Crystal  Symmetry  Method  States at the Fermi level [per eV per atom]
RhPdGe2  P21/m  r2SCAN  0.33
orthorhombic TiAsTe  No. 71  r2SCAN  0.12
tetragonal CoZn4  No. 87  r2SCAN  0.14
tetragonal MnPdAu2  No. 119  r2SCAN  0.27